MnNi2Cu in P4/mmm | r2SCAN | first-neighbor distance r(Mn–Ni): 2.51 Å | first-neighbor distance r(Ni–Cu): 2.51 Å
Yb2CuOsO6 in C2/m | r2SCAN | first-neighbor distance r(Os–O): 1.95 Å | first-neighbor distance r(Cu–O): 1.98 Å | first-neighbor distance r(Yb–O): 2.18 Å
V2Ni13 in P-1 | r2SCAN | first-neighbor distance r(V–Ni): 2.42 Å | d_NN(Ni–Ni): 2.44 Å
C11H11NO3S2 in P-1 | r2SCAN+rVV10 | first-neighbor distance r(C–H): 1.08 Å | first-neighbor distance r(O–N): 1.23 Å | first-neighbor distance r(C–O): 1.25 Å | d_NN(C–C): 1.38 Å | first-neighbor distance r(C–S): 1.73 Å
TiNb2V2B6 in Cmmm | r2SCAN | d_NN(B–B): 1.76 Å | first-neighbor distance r(V–B): 2.25 Å | first-neighbor distance r(Nb–B): 2.35 Å | first-neighbor distance r(Ti–B): 2.38 Å
Rb5NaF6 in C2/m | r2SCAN | first-neighbor distance r(Na–F): 2.49 Å | first-neighbor distance r(Rb–F): 2.73 Å
Na3ReCl7 in Cm | r2SCAN+rVV10 | first-neighbor distance r(Re–Cl): 2.35 Å | first-neighbor distance r(Na–Cl): 2.56 Å
La2Ga in Pnma | r2SCAN | first-neighbor distance r(La–Ga): 3.14 Å
SrIn5 in P6/mmm | r2SCAN | d_NN(In–In): 3.00 Å | first-neighbor distance r(Sr–In): 3.56 Å
Pd5CuAl6 in Cmmm | r2SCAN | first-neighbor distance r(Cu–Al): 2.61 Å | first-neighbor distance r(Pd–Al): 2.62 Å
CsPu3F10 in C2/m | r2SCAN+U | first-neighbor distance r(Pu–F): 2.30 Å | first-neighbor distance r(Cs–F): 2.95 Å
V6Mo3Mn in P2_1/m | r2SCAN | d_NN(V–V): 2.56 Å | first-neighbor distance r(V–Mn): 2.57 Å | first-neighbor distance r(V–Mo): 2.57 Å
FeNiSi4 in R-3m | r2SCAN | first-neighbor distance r(Fe–Si): 2.28 Å | first-neighbor distance r(Ni–Si): 2.33 Å
In3SnBr5 in P2_12_12_1 | r2SCAN+rVV10 | first-neighbor distance r(Sn–Br): 2.79 Å | first-neighbor distance r(In–Br): 3.11 Å
Fr3Mg2H7 in I4/mmm | r2SCAN | first-neighbor distance r(Mg–H): 1.92 Å | first-neighbor distance r(Fr–H): 3.07 Å
Sc4Co3Ir in Pmmm | r2SCAN | first-neighbor distance r(Sc–Co): 2.71 Å | first-neighbor distance r(Sc–Ir): 2.74 Å
Ag3MgCl8 in C2/m | r2SCAN+rVV10 | first-neighbor distance r(Ag–Cl): 2.45 Å | first-neighbor distance r(Mg–Cl): 2.47 Å
FrZn2Br5 in P2_1/m | r2SCAN+rVV10 | first-neighbor distance r(Zn–Br): 2.29 Å | first-neighbor distance r(Fr–Br): 3.71 Å
Na3Y3HfSe8 in R-3m | r2SCAN+rVV10 | first-neighbor distance r(Hf–Se): 2.71 Å | first-neighbor distance r(Y–Se): 2.84 Å | first-neighbor distance r(Na–Se): 2.97 Å
Ca2UH8 in Immm | r2SCAN | d_NN(H–H): 2.12 Å | first-neighbor distance r(U–H): 2.21 Å | first-neighbor distance r(Ca–H): 2.25 Å
La5Ru2Zn in I4/mcm | r2SCAN | first-neighbor distance r(La–Ru): 2.86 Å | first-neighbor distance r(La–Zn): 3.40 Å
B2 RhGa in Pm-3m | r2SCAN | first-neighbor distance r(Rh–Ga): 2.60 Å
AgPbMgCl5 in C2/c | r2SCAN+rVV10 | first-neighbor distance r(Mg–Cl): 2.40 Å | first-neighbor distance r(Ag–Cl): 2.59 Å | first-neighbor distance r(Pb–Cl): 2.86 Å
K2LaBiS4 in P2/m | r2SCAN+rVV10 | first-neighbor distance r(Bi–S): 2.85 Å | first-neighbor distance r(La–S): 2.89 Å | first-neighbor distance r(K–S): 3.18 Å